According to HSE06, Fe_{i} in GaAs (charge +1, spin 3/2, about C3v symmetry, nucleus: As with 4 Ga at 2.47 to 2.49 Å and 1 Fe at 2.88 Å, 2.88 Å from the atom with the most spin, mean of 3 alike) (remark: the isotropic part lacks core polarization; in a test radical the isotropic part was over 25% off the all-electron value) has a ⁷⁵As isotropic hfcc of 23.2 MHz and an axial hyperfine interaction parameter b for ⁷⁵As (where A∥ = a + 2b) of -1.51 MHz.